Formula  Space group  Functional  Remark  Result
Ag₂UO₄  Cmmm  LDA+U  doubtful  hole mass (harmonic mean over directions) 1.225 m_e
CuSiP₂  Ima2  DFT (PBEsol)  -  formation energy -0.14 eV/atom